Simulation summary

| formula | space group | functional | volume [Å³ per atom] |
|---|---|---|---|
| Pb2CdSnSe4 | Cmmm, No. 65 | r²SCAN | 27 |